BaCu2Al3 (Cmcm) | r2SCAN meta-GGA | real dielectric function ε1(633 nm) 2.3 | ε2 at 633 nm 26
Sr2YUO6 (P2_1/c) | r²SCAN+U shifted to the HSE06 gap | refractive index at 589 nm at 46° to the c axis 1.96 | real part of the refractive index for E ∥ b at 589 nm 1.97 | 589 nm refractive index along an indicatrix axis inclined at 11° to a 1.98
CoNiGe (P63/mmc) | r2SCAN meta-GGA | minimum Ni–Ge interatomic distance 2.32 Å | NN Co–Co separation 2.49 Å
AsTe (P-3m1) | HSE06 hybrid DFT | theoretical band gap 0.0 eV
ZrIn2Al (I-4m2) | r2SCAN meta-GGA | number of electrons in occupied 4d states per Zr atom 3.3 | barycentre of the filled part of the Zr 4d band referenced to the Fermi energy -1.67 eV | number of electrons in occupied 5s states per In atom 1.1 | barycentre of the filled part of the In 5s band referenced to the Fermi energy -5.55 eV | number of electrons in occupied 5p states per In atom 2.0 | barycentre of the filled part of the In 5p band referenced to the Fermi energy -3.24 eV
LiBiBO3 (P-1) | r2SCAN meta-GGA | average Bader volume per Li atom 3.0 Å^3 | average Bader volume per Bi atom 25.9 Å^3 | average Bader volume per B atom 1.6 Å^3 | average Bader volume per O atom 16.9 Å^3
SrIn2(P2O7)2 (C2/c) | r2SCAN meta-GGA | Vzz(Sr) -3.16 ×10²¹ V/m² | Sr-site field-gradient asymmetry parameter 0.95 | modulus of the strontium nuclear quadrupole coupling e²Qq/h 23.3 MHz | highest Sr NQR frequency 3.58 MHz | Vzz(In) 3.78 ×10²¹ V/m² | In-site field-gradient asymmetry parameter 0.33
Y6Te2S (C2/m) | r²SCAN+rVV10 | ε2^inter(3 eV) 7.2 | ε2^inter(5 eV) 7.3
Ti3Mn2Pd (P4/mmm) | r2SCAN meta-GGA | real dielectric function ε1(633 nm) 11 | ε2 at 633 nm 28
Ca2CrZrO6 (P2_1/c) | r²SCAN+U | modulus of the chromium nuclear quadrupole coupling e²Qq/h 31.4 MHz | highest Cr NQR frequency 15.7 MHz | Vzz(Zr) -4.70 ×10²¹ V/m² | Zr-site field-gradient asymmetry parameter 0.60 | modulus of the zirconium nuclear quadrupole coupling e²Qq/h 20.0 MHz | highest Zr NQR frequency 5.65 MHz
Sr2Rh2Al (C2/c) | r2SCAN meta-GGA | volume-normalised absorption cross-section of a small spherical particle in water over 400–700 nm 19 μm²/μm³ | volume-normalised absorption cross-section of a small spherical particle in water over 700–1350 nm 7.1 μm²/μm³
Ba3Sr6Ir (Cmcm) | r2SCAN meta-GGA | minimum Ba–Ir interatomic distance 2.89 Å | minimum Sr–Ir interatomic distance 2.94 Å | minimum Ba–Sr interatomic distance 4.17 Å